Computed values

ZrSi2 (zirconium disilicide) (space group Cmcm), C_Si center, the 4c Si site whose nearest neighbor is Si at 2.60 Å; PBEsol + defect scattering theory (remark: not checked against measurements); isotropic average of the dilute-limit defect resistivity per at.%: 28.1 μΩ cm per at.%
the gas-phase reaction ZrFCl3 → ZrCl3 + F; r2SCAN-D4//PBE0-D3(BJ) (remark: not checked against measurements); ΔH_diss(298 K) of the bond: 634.6 kJ/mol
SiH4 on Si-terminated MnP-type RhSi(011), axes b < a < c; r2SCAN+rVV10//rev-vdW-DF2 (remark: the same calculation in rev-vdW-DF2 missed its lab check); adsorption energy (negative values indicate binding): -0.51 eV
*CH2NH2 → *CHNH2 + *H over Cu(111); harmonic transition-state theory on rev-vdW-DF2 (remark: this method missed its lab check on barriers); log10 k_fwd (s⁻¹) at 200 °C: 4.2; log10 k_fwd (s⁻¹) at 300 °C: 5.9; log10 k_fwd (s⁻¹) at 400 °C: 7.0; base-10 logarithm of the per-site reverse rate constant in s⁻¹ at 300 °C and unit coverages: 8.6
Cl_O in amorphous In-Ga oxide (In:Ga = 2:1), at an O site originally bonded to Ga at 1.85 Å, In at 2.17 Å, In at 2.18 Å, Ga at 2.23 Å; DD-PBE0 (remark: a learned potential made the glass; not checked against measurements; one site in one model); transition level ε(−1/+1) measured down from the CBM: -0.55 eV
Mo (molybdenum) (space group Im-3m), Cl_i center, another low site, Cl next to 6 Mo, 1.58 Å from the nearest ideal Mo site; PBEsol on rescaled r2SCAN geometries (remark: not checked against measurements); energy relative to the most stable r2SCAN site (Cl with 4 Mo neighbors) excluding zero-point energy: 0.11 eV
wurtzite ZnO with Mg on 50% of the cation sites, (0001) film at +3% biaxial strain, one quasi-random Zn24Mg24O48 cell; LDA (remark: not checked against measurements); cell length a: 3.312 Å; c lattice parameter: 4.854 Å
migration of the O atom deeper into CoSi2 at its Si-terminated (111) surface, 2.0 O atoms/nm², from its most stable site on the surface to that up to 2.58 Å deep; r2SCAN+rVV10 + harmonic transition-state theory on rescaled rev-vdW-DF2 geometries and vibrations (remark: not checked against measurements; the thin clean slab is slightly more stable with its upper planes slid); rate constant at 200 °C expressed as log₁₀(k/s⁻¹): -10.8; rate constant at 300 °C expressed as log₁₀(k/s⁻¹): -6.7; rate constant at 400 °C expressed as log₁₀(k/s⁻¹): -3.8
amorphous In-Ga-Zn-O (In:Ga:Zn = 2:2:1), In atom (with a share of the trapped electrons; neighbours O at 2.13, 2.15, 2.16 and 2.44 Å; nearest metal Ga at 2.69 Å; 3.5 Å from the defect) at interstitial H (charge -1; as a hydroxyl; nearest metals Zn at 2.5 Å, In at 2.6 Å, In at 2.6 Å, Zn at 2.9 Å and Ga at 3.0 Å); LAK on r2SCAN geometries (remark: such values missed their lab check, which had only other elements; a learned potential made the glass; metals trap two of the electrons, and in HSE06 such forms are almost never as stable as charge +1; includes a lasting rearrangement of the glass; the sign means little, as η is near 1); ¹¹⁵In quadrupolar coupling constant C_Q: 210 MHz; η (EFG): 0.96
gas-phase dissociative electron attachment e⁻ + SiCpH3 → SiH3 + Cp⁻; ωB97M-V//ωB97X-D3(BJ) (remark: not checked against measurements); thermochemical threshold at 0 K: 1.22 eV
Ce-doped t-HfO2 (P42/nmc, 6.25% Ce on cation sites), clamped to the polar phase's (111) plane at +2% biaxial strain, in its own lowest orientation, one quasi-random Hf30Ce2O64 cell; r2SCAN+rVV10 (remark: this method missed its lab check; the tetragonal cell is distorted, and is tetragonal only on average); energy relative to the polar orthorhombic Pca2_1 film: 27.4 meV per formula unit
amorphous In-Ga-Zn oxide (In:Ga:Zn = 2:1:2), O atom (bonded to 2 In, 1 Ga and 1 Zn; 2.83 Å from the defect) at interstitial H (charge +1; as a hydroxyl; nearest metals In at 2.5 Å, Ga at 2.7 Å, In at 2.7 Å, In at 2.9 Å and Ga at 2.9 Å); HSE06 on r2SCAN geometries (remark: such values missed their lab check; a learned potential made the glass); nuclear quadrupole coupling constant C_Q of ¹⁷O: -2.55 MHz
protonolysis reaction RuF5(g) + N2H4(g) → Ru(NH2NH)F4(g) + HF(g); r2SCAN-D4//ωB97X-D3(BJ) (remark: the same calculation in ωB97M-V missed its lab check on activation energies); Δ‡H at 298 K (quartet path, vs. separated reactants): -66.8 kJ/mol
gaseous IrCp(NCMe)⁻, anion of: (acetonitrile)(cyclopentadienyl)iridium; ωB97M-V//ωB97X-D3(BJ); ground-state multiplicity: 2
the reaction CH3CHC* → CH2CHC* + H* on Si-terminated IrSi(011) (axes b < a < c); RPBE//rev-vdW-DF2; forward barrier Ea,fwd, referenced to the adsorbed reactant: 1.04 eV
Au_2 on clean Ge(100)-p(2×2) with buckled dimers, lowest form found, unreacted with the surface; PBEsol (remark: the same calculation in r2SCAN+rVV10 missed its lab check; may include a change of the surface itself); Eb/n relative to isolated adatoms (positive = attractive): 0.10 eV; dissociation energy for loss of one atom as an isolated adatom: 0.19 eV; formation energy per atom with respect to bulk metal: 0.66 eV; cluster binding energy per atom with respect to atoms in vacuum (> 0 if bound): 3.07 eV
bare Pt(111), ordered monolayer of the thiol C11H24S (R-SH → RS* + ½ H2, R = undecyl), 5 molecules per nm², 1 per cell; rev-vdW-DF2; number of gauche defects in the tails: 0 per cell; average number of bonds anchoring the adsorbate to the surface: 3 per molecule; mean d(S_mol–Pt_surf): 2.51 Å
a-SiO2 with an OH site density of 4.1 sites/nm², tricarbonyl(2,3-dimethylbutadiene)ruthenium adsorbed on a full inhibitor layer of (dimethylamino)trimethylsilane (bound by SiMe3(NMe2) + H* → SiC3H9* + C2H7N; 2.8 per nm²), 1.45 nm² cell; r2SCAN+rVV10 (remark: not checked against measurements; one patch of a glass that a learned potential made; the slab has a lower form); adsorption energy for molecular (undissociated) adsorption, negative if favourable: -0.56 eV
Si0.5Ge0.5(100)-(2×1) precovered with 1 ML H (one per dimer atom), after adsorptive uptake of 1.6 O/nm², reaction 1/2 O2(g) → O(surface), 1.23 nm² cell; r2SCAN+rVV10 (remark: this method missed its lab check on metals; a rebuilt layer, which a real surface needn't reach; one random arrangement of the alloy); integral reaction energy at this coverage, averaged from zero coverage: -3.68 eV; average reaction energy from 0.8 per nm² to this coverage: -3.75 eV
an O vacancy near the interface of amorphous HfO2 on amorphous InGaZnO4, 0.8 Å into the amorphous HfO2 from interface 1, at a site bonded to 1 Ga + 2 Hf + 1 Zn, Fermi level at the VBM of amorphous InGaZnO4, against O2 molecules; r2SCAN (remark: one site in one model; includes a wider rearrangement of the stack; not converged with the cell's size; not checked against measurements); E_form(q = 0): 4.30 eV
decomposition of surface-bound CH2C(CH)CCH to CH2C(C)CCH* and H* on Ru/Si-terminated CsCl-type RuSi (110); harmonic transition-state theory on r2SCAN+rVV10//rev-vdW-DF2 (remark: the same calculation in rev-vdW-DF2 missed its lab check on barriers; the surface itself rearranges); log10 k_fwd (s⁻¹) at 200 °C: 3.3; log10 k_fwd (s⁻¹) at 300 °C: 5.1; log10 k_fwd (s⁻¹) at 400 °C: 6.4; base-10 logarithm of the per-site reverse rate constant in s⁻¹ at 300 °C and unit coverages: 9.6
4H-SiC (space group P63mc), O on C's site next to interstitial H, 4H polytype, charge +1, C1 symmetry, local vibrational mode: the 2nd highest of 4, a bend or wag of H across its bonds to Si and Si; r2SCAN (remark: the structure may be metastable in r2SCAN); isotopic shift in harmonic frequency when the defect's ¹⁶O is replaced by ¹⁸O: -3.9 cm⁻¹
Ru (elemental ruthenium) (space group Fm-3m), in tension along [100], other stresses relaxed; r2SCAN (remark: not checked against measurements; in r2SCAN an instability sets in before the peak); engineering strain corresponding to the ideal tensile strength: 22.5 %
Hf2Si2O5N2 glass, reaction Si-O + H2O → Si-OH + H-O of one molecule with one Si-O bond, at one 1.62 Å bond picked for a low transition state and for a low product, with the attacked Si bonded to 3 O and 1 N, and the leaving O to 2 Si at an angle of 132° to the bond; r2SCAN+rVV10 (remark: this method missed its lab check on reaction energies; a learned potential made the glass; other bonds change too; the search is unsure in glasses with a metal; includes a lasting rearrangement of the glass); ΔG_rxn (25 °C, each gas at 1 bar): -0.56 eV; ΔG_rxn (400 °C, each gas at 1 bar): 0.10 eV; ΔG_rxn (900 °C, each gas at 1 bar): 0.93 eV
amorphous HfF4, reaction Hf* + 4 F* + C2H6(g) → Hf vacancy + HfF3(C2H5)(g) + HF(g) at a top Hf atom (originally bonded to 6 F), 1.39 nm² cell; HSE06-D3(BJ)//r2SCAN+rVV10 (remark: r2SCAN+rVV10 missed its lab check on which materials etch; one site of one small amorphous model); ΔE_overall per atom removed: 4.96 eV
InGaZnO4 (amorphous, quench rate = 3 K/ps), O atom (bonded to 3 In and 1 Zn; 3.59 Å from the defect) at interstitial H (charge -1; as a hydroxyl; nearest metals Ga at 2.4 Å, Zn at 2.5 Å, Zn at 2.6 Å, In at 2.7 Å and In at 2.8 Å); LAK on r2SCAN geometries (remark: such values missed their lab check; a learned potential made the glass; metals trap two of the electrons, and in HSE06 such forms are almost never as stable as charge +1; includes a lasting rearrangement of the glass); nuclear quadrupole coupling constant C_Q of ¹⁷O: 3.72 MHz
V_S near the h-BN/1L-MoS2 interface, 1.5 Å into the monolayer MoS2 from interface 2, at a site bonded to 3 Mo; TASK (remark: one site in one model; includes a wider rearrangement of the stack; not converged with the cell's size; a broken-symmetry spin state; the same calculation in HSE06 missed its lab check); U_eff = E(q+1) + E(q−1) − 2E(q) at q = 0: 1.49 eV; U_eff = E(q+1) + E(q−1) − 2E(q) at q = -1: 0.74 eV
bare (-111) surface of monoclinic HfO2, F atom (in F5Mo; bonded to Mo; one of 2 alike) of the adsorbed product of the step MoF6 → MoF5* + F*, coverage 0.76 per nm²; r2SCAN on r2SCAN+rVV10 geometries (remark: the product may have lower forms); atoms-in-molecules (AIM) charge on F in the ground state: -0.55 e; Bader charge on F in the core-hole state, including the charge of the hole: 0.06 e; gain in QTAIM electron population of the adsorbate due to the core hole (exaggerates the charge transfer): 0.37; initial-state ΔBE(F 1s) range across like atoms (max − min): 0.15 eV
ordered Hf0.5Zr0.5O2 (space group Pc), Vac_Zr center, polar orthorhombic phase, Hf and Zr in alternate (001) planes, charge -1, spin 1/2, about C1 symmetry, nucleus: Hf with 7 O at 2.05 to 2.32 Å, 4.18 Å from the atom with the most spin; HSE06 (remark: the state is in doubt; the isotropic part lacks core polarization); ¹⁷⁷Hf HFC principal value Aii (lowest in magnitude): 0.85 MHz; ¹⁷⁷Hf HFC principal value Aii (second largest in magnitude): 0.90 MHz; ¹⁷⁷Hf HFC principal value Aii (greatest in magnitude): 1.39 MHz
InP(100)-(2×2), ending in P dimers with one H each, etch step *PH + HBr(g) → Br (on 2 In) + *PH-H (HBr splitting its H-Br bond), 1.39 nm² cell; r2SCAN+rVV10 (remark: not checked against measurements); intrinsic activation energy (relative to the adsorbed reactant): 0.56 eV; ΔETS (relative to the separated reactants): 0.08 eV; energy barrier for the back reaction: 1.33 eV
Cl_O in amorphous In-Ga oxide (In:Ga = 1:1), at an O site originally bonded to Ga at 1.98 Å, Ga at 2.04 Å, In at 2.16 Å, In at 2.54 Å; HSE06 (remark: a learned potential made the glass; not checked against measurements; one site in one model); incorporation energy of ½Cl2 into the O vacancy (initial charge 0, final charge +1, Fermi energy at the CBM, negative if exothermic): -2.35 eV; incorporation energy of ½Cl2 into the O vacancy (initial charge +2, final charge +1, Fermi energy at the CBM, negative if exothermic): -2.54 eV
polar orthorhombic (Pca21) ZrO2 with Gd on 6.25% of the cation sites, Ge on 3.12% of the cation sites and compensating vacancies on 1.56% of the O sites, stress-free, one quasi-random Zr29Gd2GeO63 cell, uniform polarization reversal through the tetragonal structure; r2SCAN+rVV10 (remark: this method missed its lab check; probably an upper bound; real films switch at far lower fields); theoretical intrinsic coercivity from the steepest slope of the polarization-reversal path, forward: 9.1 MV/cm; backward-switching intrinsic Ec, from the steepest gradient of the energy–polarization path: 6.2 MV/cm